First-principles data

Q: What does DFT-r2SCAN give for PbGeS2 [P21/c]?
A: The formation energy is -0.47 eV per atom.